Simulation summary

Li2SiTe3 (Cmc21, no. 36) was studied in HSE06, where its formation enthalpy equals -0.63 eV per atom.